Relaxed structures from a DFT study of a free-standing (101) film of 5 cation layers cut from tetragonal (P42/nmc) Hf0.5Zr0.5O2; indexed on a 3.6 × 3.6 × 5.2 Å cell, Hf and Zr in alternate planes, with 5 H2O taken up on each face per 45 Å² cell

They can include metastable forms, forms that only their symmetry keeps from distorting, and reference structures, such as a clean host or a free molecule. Many lattices were held, and may come from another functional. Learned potentials proposed many of the starting structures, and made any amorphous part.

A film (20 H, 10 Hf, 50 O and 10 Zr atoms), relaxed in r2SCAN+rVV10:
90
Lattice="7.1594 0 0 3.5797 6.2971 0 0 0 35" pbc="T T F"
H 6.836 0.305 7.007
O 10.094 6.231 7.831
H 5.952 0.652 8.284
H 3.221 4.549 8.528
H 1.741 1.129 8.72
H 4.676 2.286 9.03
H 2.794 3.13 9.1
O 3.5 3.833 9.129
H 7.87 3.105 9.197
H 6.35 3.279 9.183
O 5.318 1.617 9.318
O 7.167 3.802 9.284
O 1.801 1.844 9.36
H 0.03 0.01 9.556
H 7.267 6.267 9.593
O 0.041 0.015 10.526
O 7.091 6.275 10.54
O 5.329 3.599 11.166
O 8.949 3.595 11.227
Zr 5.351 1.403 11.436
Zr 1.776 1.398 11.468
Hf 7.13 4.419 11.586
Hf 3.563 4.461 11.597
O 3.577 2.096 12.14
O 7.133 2.13 12.115
O 5.363 5.834 12.407
O 8.97 5.851 12.386
O 3.574 4.33 13.607
O 7.157 4.333 13.607
O 1.773 1.658 13.92
O 5.363 1.649 13.951
Hf 3.567 2.462 14.521
Hf 7.147 2.47 14.528
Zr 5.362 5.659 14.472
Zr 8.944 5.667 14.46
O 3.569 0.204 15.074
O 7.155 0.198 15.08
O 5.365 3.788 15.383
O 8.946 3.79 15.382
O 3.572 2.321 16.564
O 7.156 2.322 16.566
O 5.363 5.935 16.871
O 8.942 5.936 16.868
Zr 5.363 3.639 17.436
Zr 8.943 3.638 17.434
Hf 3.573 0.461 17.474
Hf 7.152 0.46 17.476
O 3.574 4.484 18.041
O 7.153 4.486 18.038
O 1.783 1.763 18.339
O 5.364 1.764 18.336
O 3.576 0.295 19.521
O 7.148 0.295 19.521
O 5.369 3.921 19.828
O 8.939 3.926 19.831
Zr 1.786 1.632 20.387
Zr 5.365 1.636 20.384
Hf 3.576 4.728 20.443
Hf 7.152 4.737 20.437
O 3.575 2.479 20.94
O 7.155 2.468 20.982
O 5.359 6.047 21.296
O 8.944 6.044 21.298
O 3.579 4.532 22.509
O 7.137 4.547 22.504
O 1.797 2.003 22.779
O 5.357 2.01 22.783
Zr 5.37 5.949 23.323
Zr 8.947 5.963 23.306
Hf 7.162 2.704 23.438
Hf 3.573 2.705 23.484
O 3.585 0.517 23.716
O 7.151 0.52 23.693
O 5.359 4.064 24.394
O 8.932 4.082 24.374
H 8.913 4.063 25.341
H 5.349 4.113 25.354
O 3.543 2.312 25.549
O 7.185 2.3 25.517
O 1.788 0.269 25.665
H 1.03 0.899 25.727
H 2.538 0.911 25.725
O 5.382 0.418 25.769
H 4.606 1.039 25.82
H 6.135 1.075 25.789
H 3.319 2.987 26.201
H 7.366 2.986 26.167
H 9.091 5.387 26.784
O 9.165 4.449 27.105
H 8.802 4.43 27.993

A film (20 H, 10 Hf, 50 O and 10 Zr atoms), relaxed in r2SCAN+rVV10:
90
Lattice="7.1594 0 0 3.5797 6.2971 0 0 0 34.3" pbc="T T F"
H 2.749 4.813 7.012
O 9.198 5.435 7.21
H 8.483 4.866 7.571
H 5.506 1.009 7.897
H 6.563 3.568 8.436
O 5.521 1.734 8.538
H 4.346 2.741 8.496
H 0.814 1.04 8.591
H 2.771 2.787 8.557
O 7.453 3.918 8.627
H 7.952 3.029 8.741
O 3.556 3.36 8.682
H 3.389 0.189 8.89
H 9.926 5.669 8.886
O 1.453 1.659 8.962
O 3.601 0.159 9.828
O 10.263 5.897 9.775
O 5.604 3.47 10.377
Zr 5.483 1.31 10.633
O 8.957 3.55 10.858
Hf 3.809 4.263 10.891
Zr 1.972 1.425 11.03
Hf 7.237 4.585 10.968
O 3.818 2.214 11.554
O 5.353 5.726 11.553
O 7.161 1.595 11.675
O 8.449 6.004 11.949
O 6.744 4.02 12.864
O 3.553 4.494 12.88
O 2.022 1.488 13.213
Zr 5.434 5.554 13.747
O 5.358 1.619 13.809
Hf 7.345 2.329 13.847
Zr 9.089 5.768 13.942
Hf 3.632 2.646 13.951
O 0.209 0.275 14.524
O 8.919 3.745 14.533
O 7.145 5.981 14.685
O 4.871 3.994 14.988
O 3.107 2.04 15.824
O 7.103 2.535 15.863
O 9.167 5.816 16.173
Zr 8.999 3.596 16.702
Hf 3.758 0.365 16.827
O 5.337 5.943 16.773
Hf 7.185 0.679 16.922
Zr 5.521 3.784 16.977
O 5.308 1.77 17.522
O 7.367 4.613 17.518
O 3.547 4.007 17.665
O 1.274 2.027 17.958
O 6.644 0.069 18.8
O 3.522 0.546 18.857
O 5.581 3.833 19.162
Zr 5.395 1.606 19.727
O 8.893 3.98 19.76
Hf 3.731 4.679 19.785
Zr 1.923 1.833 19.928
Hf 7.169 5 19.913
O 3.751 2.645 20.44
O 5.258 6.102 20.421
O 7.119 2.057 20.662
O 4.823 0.038 20.997
O 6.554 4.405 21.787
O 3.539 4.871 21.838
O 2.036 1.796 22.144
Zr 5.31 5.969 22.556
O 5.216 2.025 22.755
Hf 7.285 2.707 22.786
Hf 3.502 3.075 22.968
Zr 9.035 6.112 22.984
O 7.28 0.669 23.325
O 8.768 4.09 23.302
O 7.021 6.274 23.747
O 4.733 4.52 24.057
H 3.357 0.727 24.399
H 5.484 4.026 24.486
O 3.111 2.285 24.797
O 6.763 3.006 24.798
H 6.212 2.293 25.148
O 9.238 6.282 25.248
H 2.712 2.842 25.486
H 4.798 5.725 25.525
H 6.583 0.115 25.586
H 8.878 5.498 25.741
H 1.519 0.909 25.802
H 7.817 3.598 25.806
O 1.025 0.152 26.15
O 8.563 3.968 26.377
H 8.264 3.915 27.288
